{"formula": "KYCu2P2", "sg": "P-3m1", "xc": "r2SCAN+rVV10", "V/N [Å3/atom]": 20}
{"formula": "GaAl2P3", "sg": "Cc", "xc": "Boltzmann equation in r2SCAN", "κL,max/κL,min at 300 K (r2SCAN, BTE)": 1.13, "r2SCAN BTE phonon thermal conductivity κph in the direction of poorest heat conduction at 300 K [W/(m·K)]": 35.41, "r2SCAN BTE mode-averaged phonon linewidth normalized by frequency at 300 K [%]": 0.40, "r2SCAN direction-averaged lattice thermal conductivity κL at 300 K [W/(m·K)]": 37.9}
{"formula": "TaOs2", "sg": "I41/amd", "xc": "r2SCAN", "formation energy per atom [eV atom⁻¹]": -0.2}
{"formula": "Ti6C2O", "sg": "P42/mnm", "xc": "r2SCAN", "magnetic moment per atom [μB/atom]": 0.0}
{"formula": "Hg2GeSiP4", "sg": "I-4", "xc": "r2SCANh", "computed direct band gap [eV]": 1.52, "computed band gap including spin-orbit coupling [eV]": 1.51, "volumetric mass density [g/cm^3]": 6.01, "decomposition energy (negative if stable) [meV atom⁻¹]": 0}
{"formula": "NdCd6", "sg": "P4/mmm", "xc": "r2SCAN", "phonon-limited electrical resistivity at 300 K in the lowest-resistivity direction [μΩ cm]": 49.89}
{"formula": "paraelectric strontium bismuth tantalum oxide", "sg": "I4/mmm", "xc": "HSE06", "computed electronic band gap [eV]": 3.7, "observed": "SrBi2Ta2O9 (Cmc21): band gap 3.94 eV (photoconductivity)"}
{"formula": "NaBi2FeO6", "sg": "R3", "xc": "r2SCAN+U", "modulus of rigidity (G) [GPa]": 49, "E [GPa]": 127}
{"formula": "NdBrF2", "sg": "R-3m", "xc": "r2SCAN+rVV10", "remark": "4f moments left out", "magnetic moment per atom [μB/atom]": 0.0}
{"formula": "lutetium tellurate (Lu2TeO6)", "sg": "P42/mnm", "xc": "r2SCAN with independent particles and HSE06's gap, where absorption reaches 1 per μm", "remark": "0.32 eV above the gap", "photon energy at which the absorption coefficient reaches 1 μm⁻¹ [eV]": 4.92}
{"formula": "SrAg4Cd", "sg": "P-6m2", "xc": "PBEsol", "bulk elastic modulus [GPa]": 72}
{"formula": "Ag2HgSiSe4", "sg": "I-42m", "xc": "r2SCAN", "volumetric mass density [g/cm^3]": 6.11, "decomposition energy (negative if stable) [meV atom⁻¹]": 15, "crystal binding energy relative to isolated atoms [eV atom⁻¹]": 2.94}